DFT results

1. reaction AlH(N(CH3)2)* → AlH* + N(CH3)2* on Al/Cu-terminated η2-CuAl(001) (axes b < c < a): harmonic transition-state theory on r²SCAN+rVV10//rev-vdW-DF2 (remark: the same calculation in rev-vdW-DF2 missed its lab check on barriers) 200 °C forward rate constant, log10(k/s⁻¹) 1.0, 300 °C forward rate constant, log10(k/s⁻¹) 3.1, 400 °C forward rate constant, log10(k/s⁻¹) 4.5, 300 °C reverse rate constant per site at unit coverages, log10(k/s⁻¹) 7.3
2. decomposition of adsorbed CCHCHCHCO to adsorbed CHCHCHC and adsorbed CO on the Rh(100) surface: harmonic transition-state theory on RPBE//rev-vdW-DF2 200 °C forward rate constant, log10(k/s⁻¹) 12.3, 300 °C forward rate constant, log10(k/s⁻¹) 12.5, 400 °C forward rate constant, log10(k/s⁻¹) 12.7, 300 °C reverse rate constant per site at unit coverages, log10(k/s⁻¹) 2.8
3. bond scission in adsorbed SiICH3 yielding SiCH3* + I* on the Si/Ti-terminated (131) plane of the C54 polymorph of TiSi2 (Miller indices for a < b < c): harmonic transition-state theory on r²SCAN+rVV10//rev-vdW-DF2 (remark: the same calculation in rev-vdW-DF2 missed its lab check on barriers) 200 °C forward rate constant, log10(k/s⁻¹) 11.6, 300 °C forward rate constant, log10(k/s⁻¹) 11.7, 400 °C forward rate constant, log10(k/s⁻¹) 11.8, 300 °C reverse rate constant per site at unit coverages, log10(k/s⁻¹) 2.1
4. the reaction Si2H6* → 2 SiH3* on Ru(0001) precovered with 1.9 acac per nm², 1.59 nm² cell, acac: acetylacetonate: harmonic transition-state theory on optB88-vdW//rev-vdW-DF2 (remark: the same calculation in rev-vdW-DF2 missed its lab check on clean surfaces' barriers; an adsorbate has partly split; it may split as it lands; the barrier may be too high, as the path starts above the reactants' lowest state; an earlier saddle may be higher) 200 °C forward rate constant, log10(k/s⁻¹) 3.2, 300 °C forward rate constant, log10(k/s⁻¹) 4.9, 400 °C forward rate constant, log10(k/s⁻¹) 6.0
5. reaction Ru(acac)2(CO)2* → Ru(acac)2(CO)* + CO* on Al-terminated RuAl(100) precovered with 1.9 CH3CH(CH2)CH3 per nm², 1.61 nm² cell, acac: acetylacetonate: harmonic transition-state theory on r²SCAN+rVV10//rev-vdW-DF2 (remark: the same calculation in rev-vdW-DF2 missed its lab check on clean surfaces' barriers; may be too fast, as any rise to the separated fragments isn't counted) 200 °C forward rate constant, log10(k/s⁻¹) 2.5, 300 °C forward rate constant, log10(k/s⁻¹) 4.1, 400 °C forward rate constant, log10(k/s⁻¹) 5.2, log10 of the reactive uptake coefficient at 300 °C, excluding site blocking by the layer 0.0
6. CHNH2* → NH2* + CH* on aluminum-terminated D0₂₃-phase ZrAl3(110): harmonic transition-state theory on rev-vdW-DF2 (remark: this method missed its lab check on barriers) 200 °C forward rate constant, log10(k/s⁻¹) 6.6, 300 °C forward rate constant, log10(k/s⁻¹) 7.8, 400 °C forward rate constant, log10(k/s⁻¹) 8.7, 300 °C reverse rate constant per site at unit coverages, log10(k/s⁻¹) -8.0
7. bond-breaking step MoO2I2* → MoO2I* + I* on hydrogen-precovered molybdenum (110), 10.7 H nm⁻², 1.12 nm² cell: harmonic transition-state theory on r²SCAN+rVV10//rev-vdW-DF2 (remark: the same calculation in rev-vdW-DF2 missed its lab check on clean surfaces' barriers; it may split as it lands; may be too fast, as any rise to the separated fragments isn't counted) 200 °C forward rate constant, log10(k/s⁻¹) 11.3, 300 °C forward rate constant, log10(k/s⁻¹) 11.5, 400 °C forward rate constant, log10(k/s⁻¹) 11.6
8. MoOI3* → MoOI2* + I* on the Mo/Si-terminated (110) surface of tetragonal MoSi2: harmonic transition-state theory on optB88-vdW//rev-vdW-DF2 (remark: the same calculation in rev-vdW-DF2 missed its lab check on barriers) 200 °C forward rate constant, log10(k/s⁻¹) 9.8, 300 °C forward rate constant, log10(k/s⁻¹) 10.3, 400 °C forward rate constant, log10(k/s⁻¹) 10.6, 300 °C reverse rate constant per site at unit coverages, log10(k/s⁻¹) 10.8
9. CH3N(CH3)CH2C(CH3)O(ads) → CH3N(CH3)CH2C(CH2)O(ads) + H(ads) on NiSi(010) (Ni/Si termination, b < a < c): harmonic transition-state theory on r²SCAN+rVV10//rev-vdW-DF2 (remark: the same calculation in rev-vdW-DF2 missed its lab check on barriers) 200 °C forward rate constant, log10(k/s⁻¹) -0.2, 300 °C forward rate constant, log10(k/s⁻¹) 2.1, 400 °C forward rate constant, log10(k/s⁻¹) 3.7, 300 °C reverse rate constant per site at unit coverages, log10(k/s⁻¹) 5.1, log10 of the reactive uptake coefficient per gas-surface collision at T = 300 °C 0.0
10. reaction Ni(tmeda)Cl2* → NiCl2* + tmeda* on Al-terminated NiAl(100), tmeda: tetramethylethylenediamine: harmonic transition-state theory on optB88-vdW//rev-vdW-DF2 (remark: the same calculation in rev-vdW-DF2 missed its lab check on barriers; the barrier may be far too high, as the path may not begin at the reactant's lowest pose; it probably has a faster way to split; only an estimate, as no saddle converged) 200 °C forward rate constant, log10(k/s⁻¹) 3.4, 300 °C forward rate constant, log10(k/s⁻¹) 5.3, 400 °C forward rate constant, log10(k/s⁻¹) 6.7, 300 °C reverse rate constant per site at unit coverages, log10(k/s⁻¹) 5.7, log10 of the reactive uptake coefficient per gas-surface collision at T = 300 °C 0.0
11. SiF4* dissociation to SiF3* + F* on the Si-terminated (011) surface of MnP-type RhSi, axes ordered b < a < c, with a precoverage of 15.2 Si per nm², 1.58 nm² cell: harmonic transition-state theory on RPBE//rev-vdW-DF2 (remark: the reactant is unbound in this method, so this means little) 200 °C forward rate constant, log10(k/s⁻¹) 1.6, 300 °C forward rate constant, log10(k/s⁻¹) 3.4, 400 °C forward rate constant, log10(k/s⁻¹) 4.6
12. reaction Al(N(CH3)2)(hfac)* → Al(hfac)* + N(CH3)2* on Al/Cu-terminated θ-CuAl2(101), hfac: hexafluoroacetylacetonate: harmonic transition-state theory on RPBE//rev-vdW-DF2 200 °C forward rate constant, log10(k/s⁻¹) 3.6, 300 °C forward rate constant, log10(k/s⁻¹) 5.3, 400 °C forward rate constant, log10(k/s⁻¹) 6.6, 300 °C reverse rate constant per site at unit coverages, log10(k/s⁻¹) 9.7
13. the reaction CH3CH2OH* → CH2CH2OH* + H* on Ir(111) precovered with 7.8 Cl per nm², 1.03 nm² cell: harmonic transition-state theory on r²SCAN+rVV10//rev-vdW-DF2 (remark: the same calculation in rev-vdW-DF2 missed its lab check on clean surfaces' barriers; the layer rearranges into a higher form than its reference, and a lower one may exist; the barrier may be too high, as the path starts above the reactants' lowest state; the search may have missed a lower arrangement of the layer) 200 °C forward rate constant, log10(k/s⁻¹) -2.0, 300 °C forward rate constant, log10(k/s⁻¹) 0.3, 400 °C forward rate constant, log10(k/s⁻¹) 2.0, 300 °C reverse rate constant per site at unit coverages, log10(k/s⁻¹) 10.1
14. the reaction CO* → C* + O* on Al/Co-terminated CoAl(110) precovered with 6.6 O per nm², 0.91 nm² cell: harmonic transition-state theory on rev-vdW-DF2 (remark: this method missed its lab check on clean surfaces' barriers; the program warned about an electronic state) 200 °C forward rate constant, log10(k/s⁻¹) -4.4, 300 °C forward rate constant, log10(k/s⁻¹) -1.5, 400 °C forward rate constant, log10(k/s⁻¹) 0.5
15. the reaction CH3CH(CH3)N* → CH3CH(CH2)N* + H* on Co/Si-terminated CoSi2(110): harmonic transition-state theory on rev-vdW-DF2 (remark: this method missed its lab check on barriers) 200 °C forward rate constant, log10(k/s⁻¹) 1.3, 300 °C forward rate constant, log10(k/s⁻¹) 3.3, 400 °C forward rate constant, log10(k/s⁻¹) 4.6, 300 °C reverse rate constant per site at unit coverages, log10(k/s⁻¹) 6.7
16. the reaction MoF6* + SiCl3* → MoF5* + SiCl3F* on Si-terminated Mo5Si3(110): harmonic transition-state theory on rev-vdW-DF2 (remark: this method missed its lab check on barriers; further bonds break past the saddle) log10 of the forward rate coefficient in s⁻¹ per surface site at 200 °C, for unit coverages of the reactants -4.0, log10 of the forward rate coefficient in s⁻¹ per surface site at 300 °C, for unit coverages of the reactants -1.0, log10 of the forward rate coefficient in s⁻¹ per surface site at 400 °C, for unit coverages of the reactants 1.1, 300 °C reverse rate constant per site at unit coverages, log10(k/s⁻¹) -6.2
17. surface reaction Hf(NH3)F_ads → Hf(NH3)_ads + F_ads on HfN(100), Hf/N termination: harmonic transition-state theory on r²SCAN+rVV10//rev-vdW-DF2 (remark: the same calculation in rev-vdW-DF2 missed its lab check on barriers) 200 °C forward rate constant, log10(k/s⁻¹) 1.8, 300 °C forward rate constant, log10(k/s⁻¹) 3.6, 400 °C forward rate constant, log10(k/s⁻¹) 4.8, 300 °C reverse rate constant per site at unit coverages, log10(k/s⁻¹) 7.1
18. decomposition of surface-bound SiH3N(CH3)2 to surface-bound SiH2N(CH3)2 and H on Si-terminated PtSi(011) (b < a < c) bearing an F precoverage of 5.1 per nm², 1.58 nm² cell: harmonic transition-state theory on r²SCAN+rVV10//rev-vdW-DF2 (remark: the same calculation in rev-vdW-DF2 missed its lab check on clean surfaces' barriers; the surface itself rearranges; the layer rearranges into a higher form than its reference, and a lower one may exist; DFT didn't follow the whole path; may be too fast, as any rise to the separated fragments isn't counted) 200 °C forward rate constant, log10(k/s⁻¹) 7.0, 300 °C forward rate constant, log10(k/s⁻¹) 7.9, 400 °C forward rate constant, log10(k/s⁻¹) 8.4
19. the reaction NiCp(NO)* → Ni(Cp)* + NO* on Si-terminated NiSi2(111) precovered with 5.2 I per nm², 1.15 nm² cell: harmonic transition-state theory on rev-vdW-DF2 (remark: this method missed its lab check on clean surfaces' barriers; an adsorbed state may be short-lived; may be too fast, as any rise to the separated fragments isn't counted) 200 °C forward rate constant, log10(k/s⁻¹) 8.0, 300 °C forward rate constant, log10(k/s⁻¹) 9.0, 400 °C forward rate constant, log10(k/s⁻¹) 9.7